Within r2SCAN+rVV10, monoclinic HfGaScSe4 (No. 11) is found to have an energy of formation of -1.4 eV per atom. Within DFT-r2SCAN, hexagonal BeLi3Na3S4 (No. 186) is found to have an energy of formation of -1.3 eV per atom. Within DFT-r2SCAN, triclinic Al6Mg9Na8SiP16 (No. 1) is found to have an energy of formation of -0.8 eV per atom. orthorhombic GaPbF7 (No. 74) was studied in r2SCAN+rVV10, where its energy of formation equals -2.4 eV per atom.